crystal & space group & theory & formation energy from the elements [eV/atom] \\
\hline
PtCuGa4 & P4/mmm, no. 123 & r2SCAN & -0.37 \\
Mg6ZnSn & P4/mmm, no. 123 & r2SCAN & -0.07 \\
LaAg3Zn2 & P6/mmm, no. 191 & r2SCAN & -0.23 \\
V2RuSi & Ama2, no. 40 & r2SCAN & -0.62 \\
Hf6CuSn2 & P-62m, no. 189 & r2SCAN & -0.32 \\
Pd6AlSb2 & P-62m, no. 189 & r2SCAN & -0.59 \\
La3InGa & Fmmm, no. 69 & r2SCAN & -0.56 \\
HfAl8 & I4/mmm & r2SCAN & -0.09 \\